Simulation summary

HSE06//r2SCAN+rVV10 gives F-covered α-quartz SiO2(0001) (9.7 F nm⁻²) with 2.8 HF nm⁻² adsorbed (A = 1.44 nm² per surface cell) (remark: a rebuilt layer, which a real surface needn't reach) a shift of the vacuum level from the unmodified surface (against the potential deep in the slab) of 0.01 eV.
r2SCAN+rVV10 predicts that a surface Hf atom (bonded to 6 O, and to O of the adsorbate; 1.1 Å below the adsorbate-free surface's top heavy atom) beside intact adsorbed SiMe3(OMe) on clean m-HfO2(-111) (adsorbed at a surface density of 0.76 × 10¹⁴ per cm²) has a shortest bond length Hf-O of 2.08 Å, a longest bond length Hf-O of 2.29 Å and a bond length Hf-O (to the adsorbate) of 2.34 Å.
r2SCAN gives an unsupported 0.62-nm-thick nanosheet with (010) faces, made of orthorhombic titanium silicide TiSi2 (space group Fddd) (at 300 K with current in the [100] direction, ordered fluorine adatoms on the upper surface at 4.9 per nm², 9 atomic planes, both surfaces ending in silicon and cut 0.72 Å above the nearest underlying titanium plane, axes a, b, c in order of increasing length) (remark: not checked against measurements) a ballistic conductance per width of 2.10 G₀/nm, a ballistic conductance per cross-sectional area of 0.263 ×10¹⁵ S/m², a ratio to the bulk's ballistic conductance per area of 0.393, a ratio to the bulk's conductivity (at the same constant relaxation time) of 0.176 and a ratio to the clean film's ballistic conductance (along the same crystal direction) of 0.522.
r2SCAN gives the Ga_Al-N_i associate in aluminum nitride AlN (minimum-energy configuration at every charge state) (remark: not checked against measurements) a transition level above valence band (+2/+1) of 0.09 eV, a pressure coefficient of the transition level's height above the valence band (+2/+1) of -5 meV/GPa and a pressure coefficient of the transition level's depth below the conduction band (+2/+1) of 48 meV/GPa.
PBE0-D3(BJ)//ωB97X-D3(BJ) gives the reactant complex of the gas-phase reaction Ru(C2H5)Cp(CO)2 + Si(O)(OSiH3)2 → Ru(OSi(OSiH3)2(CH2CH3))Cp(CO)2 (singlet; second reactant: a molecular model of a silanone, which is an Si=O; surface modeled: silica) (remark: not checked against measurements) an enthalpy at 298 K relative to the separated reactants of -53.9 kJ/mol.
harmonic transition-state theory on rev-vdW-DF2 gives the reaction Cu(P(CH3)3)(acac)* → Cu(acac)* + P(CH3)3* on Al/Cu-terminated η2-CuAl(001) (axes b < c < a) (acac: acetylacetonate) (remark: this method missed its lab check on barriers) a log10 of the forward rate constant in s⁻¹ (200 °C) of 4.5, a log10 of the forward rate constant in s⁻¹ (300 °C) of 5.9, a log10 of the forward rate constant in s⁻¹ (400 °C) of 6.9, a log10 of the backward rate constant in s⁻¹ (300 °C, per site at unit coverages) of 4.4 and a log10 of the reaction probability per collision from the gas (300 °C) of 0.0.
r2SCAN molecular dynamics predicts that the recoil ejection of N from the surface of bare GaN(10-10) (kick along the outward normal to the N atom, which has 3 N-Ga bonds to the surface and is outermost, 0.99 nm² cell at 0 K, one trajectory after a recoil of 8.135 eV) has a kinetic energy of the N along the normal (at 68.63 fs) of 0.54 eV and a kinetic energy of the N along the normal (at 87.64 fs) of 0.39 eV.
r2SCAN predicts that cubic BN (F-43m) with Cd at 3.12% of the B positions and a dopant density of 2.7 × 10²¹ /cm³ (regularly spaced neutral dopants, constrained to the pristine r2SCAN cell, no SO coupling) (remark: not checked against measurements) has a shift of the conduction band edge on doping (aligned at the host's cores) of 0.157 eV, a spectral weight kept by the conduction band edge of 91 %, a share of the conduction band edge on Cd of 6.2 % and a spin splitting of the conduction band edge (minority minus majority) of 0.013 eV.